Compound; Symmetry; Functional; Mean distance from V to its 15 nearest neighbours [Å]
VCrB; Ima2, orthorhombic; r2SCAN; 2.564